Simulation summary

With r²SCAN, we obtain for Br bound to a monovacancy in cubic W [Im3̄m, cubic] (Br next to 14 W, including the vacancy's formation, Br taken from Br2 gas) (remark: not checked against measurements) a solution energy without ZPE correction of 4.97 eV and a zero-point-corrected energy of solution ΔE_sol of 4.97 eV.
Calculations on substitutional Li on the Al site in cubic AlRu [Pm3̄m, cubic] with PBEsol on r2SCAN geometries (remark: not checked against measurements) yield a heat of solution of lithium (references: bulk Li and bulk Al) of 2.56 eV.
Calculations on O bound to a monovacancy in cubic Cu [Fm3̄m, cubic] (O next to 4 Cu, including the vacancy's formation, O taken from H2O with release of H2) with r2SCAN+rVV10 on rescaled r2SCAN geometries (remark: not checked against measurements) yield a solution energy without ZPE correction of 2.80 eV and a ΔE_sol (with r2SCAN ZPE correction) of 2.55 eV.
With r2SCAN+rVV10 on r2SCAN geometries, we obtain for an extra Mg atom in hydrogenated amorphous silicon carbide (SiC:H) with 42% H (charge +1, Fermi level at mid-gap, mean over cells' lowest sites) (remark: not checked against measurements; the glass is a bond-switching model; charge or spin leaves the guest in some cells) a formation energy with μ_Mg = E(bulk Mg) of 1.90 eV and a solution energy referenced to the isolated Mg atom of 0.08 eV.